DFT results

Compound; Symmetry; Case; Functional; Density of states within about 0.2 eV of the Fermi level [states/eV per atom]
Ta2Pd; P4/nmm; +1.5% shear strain between [001] and [100]; rev-vdW-DF2; 0.810